Computed values

Ti2Co3Ir in R-3m
functional: DFT (LDA)
remark: doubtful: it includes the strain energy of another functional's geometry
energy of mixing from TiCo2 and TiIr2 in the Fd-3m structure: -103.5 meV/atom